Calculations on ordered Al0.5Ga0.5Sb in P-4m2, no. 115 with DFT-PBE yield a ρ_calc of 4.689 g cm⁻³, an average nearest-neighbour interatomic distance of 2.694 Å, a mean nearest-neighbour (NN) distance of aluminum for a coordination number of 4 of 2.695 Å and a mean nearest-neighbour (NN) distance of gallium for a coordination number of 4 of 2.694 Å. Calculations on neutral Cu on the Li site (Cu_{Li}) in RbLiCu2Te2 in P-3m1, no. 164 (24-atom cell) with DFT-PBE yield a mean outward relaxation of the nearest neighbours around the defect of -0.092 Å and a largest displacement magnitude among host-lattice atoms of 0.825 Å. With DFT-PBE, we obtain for ordered Sn0.5Ge0.5(0001) surface in P-6m2, no. 187 (7.2 Å film, hydrogen-capped) an electronic density of states near the Fermi level (within about 0.2 eV) of 0.025 states/eV per atom and a surface energy referenced to the bulk and molecular H2 of 0.395 J m-2. Calculations on Rb substituting for K in KNaTiF6 in F-43m (1 in 4) with DFT (LDA) (remark: doubtful: it includes the strain energy of another functional's geometry) yield a substitutional energy of -0.06 eV. With DFT-PBEsol, we obtain for RbZnBr3(10-10) surface in P63/mmc, no. 194 (19.1 Å film) an E_surf of 0.09 J m-2. With DFT-PBE, we obtain for YScInN3 in I4mm, no. 107 an atomic volume of 13.1 Å3/atom. With revPBE, we obtain for CoZn(10-10) surface in P6/mmm, no. 191 (7.1 Å film) a net magnetic moment μ of 0.69 μB per atom. With DFT-PBE, we obtain for the (001) surface of Hf3C2N in I4/mmm (6.9 Å film) a workfunction of 3.29 eV.